| crystal | symmetry | functional | remark | InSb–GaSb mixing energy (F-43m endmembers as reference) [meV per atom] |
|---|---|---|---|---|
| InGa₃Sb₄ | P-43m | DFT-r2SCAN | doubtful: it includes the strain energy of another functional's geometry | 15.74 |